Calculated properties

At the r2SCAN level, an O atom (bonded to 1 In, 2 Ga and 1 Zn; 3.93 Å from the defect) at interstitial H (charge -1; as a hydroxyl; nearest metals Ga at 2.4 Å, In at 2.7 Å, In at 2.9 Å, Zn at 2.9 Å and In at 3.1 Å) in amorphous In-Ga-Zn oxide (In:Ga:Zn = 2:1:1) (remark: such values missed their lab check; a learned potential made the glass; the structure isn't a minimum in HSE06; it may ionize in a larger cell; metals trap two of the electrons, and in HSE06 such forms are almost never as stable as charge +1; includes a lasting rearrangement of the glass; the sign means little, as η is near 1) shows an electric quadrupole coupling constant C_Q of the O-17 nucleus of -4.28 MHz and an EFG asymmetry parameter η of 0.91.
According to r2SCAN, an O atom (bonded to 1 In and 2 Ga at 1.82 to 2.20 Å) in amorphous In-Ga-O with In:Ga = 1:5 (quenched sample no. 1, free of defects) (remark: such values missed their lab check; a learned potential made the glass) has an electric quadrupole coupling constant C_Q of the O-17 nucleus of 3.96 MHz and an EFG asymmetry parameter η of 0.84.